Computed values

- tetragonal Co4Pt5Zn [P4/mmm], (110) facet, 7.6 Å thick: hybrid DFT (HSE06) computed VBM–CBM gap 0.00 eV
- Rh2O3(II)-type Ga2O3, (010) facet, 10.0 Å thick: HSEsol computed VBM–CBM gap 2.64 eV; vs experiment: bulk Ga2O3 (β, C2/m): optical gap 4.55 eV (single crystal, (010) face, UV transmission)
- BaAg2SiSe2Te2 [C2], (100) surface, 7.3 Å film: TASK computed VBM–CBM gap 2.68 eV
- hexagonal HfPo [P6_3/mmc], (10-10) facet, 9.6 Å thick: HSEsol computed VBM–CBM gap 0.00 eV
- orthorhombic GeO2 [Pna2_1]: hybrid DFT (HSE06) computed VBM–CBM gap 5.67 eV; vs experiment: GeO2 (amorphous): optical gap 5.6 eV (absorption edge, fused glass)
- tetragonal In4PAs2Sb [I-42m], (100) facet, 15.4 Å thick: DFT (PBEsol) computed VBM–CBM gap 0.00 eV
- trigonal Ru3RhPt2 [P3m1], (11-20) facet, 5.4 Å thick: DFT (PBEsol) computed VBM–CBM gap 0.00 eV
- trigonal Cs3Cl2Br [P-3m1], (10-10) facet, 12.8 Å thick: HISS computed VBM–CBM gap 4.99 eV
- Sr4Ni4Sb3AsN2 [P1]: hybrid DFT (HSE06) computed VBM–CBM gap 0.00 eV
- monoclinic Cd2Sn2PAs3 [C2]: hybrid DFT (HSE06) computed VBM–CBM gap 0.49 eV
- tetragonal CaYRh2 [P4/mmm]: hybrid DFT (HSE06) computed VBM–CBM gap 0.00 eV
- monoclinic HfTaSe2Te2 [Cm], 2D sheet, 1-layer: HSE06+D3(BJ) computed VBM–CBM gap 0.00 eV
- triclinic Ti4Ir3 [P-1]: hybrid DFT (HSE06) computed VBM–CBM gap 0.00 eV
- rhombohedral ordered Hg0.5Zn0.5S [R3m], (11-20) facet, 4.0 Å thick: DFT (LDA) computed VBM–CBM gap 2.20 eV
- cubic Ti4SnTe8 [F-43m], (001) facet, 5.6 Å thick: hybrid DFT (HSE06) computed VBM–CBM gap 0.42 eV
- perovskite Ti3AlC: DFT (LDA) computed VBM–CBM gap 0.00 eV